{"formula": "clean Ir(111)", "case": "surface Ir atom (bonded to 9 Ir, and to O of the adsorbate; 0.1 Å above the adsorbate-free surface's top heavy atom; one of 3 alike) beside adsorbed atomic O, coverage 0.98 per nm²", "xc": "r2SCAN ΔSCF on r2SCAN+rVV10 geometries", "E_B(Ir 4f7/2) (E_F = 0, calibrated to one experimental line) [eV]": 60.60, "ΔE_B(Ir 4f7/2) relative to the substrate line [eV]": -0.21, "initial-state component of the Ir 4f7/2 binding energy shift with respect to the substrate line [eV]": -0.23, "relaxation contribution to the Ir 4f7/2 chemical shift with respect to the substrate peak [eV]": 0.02}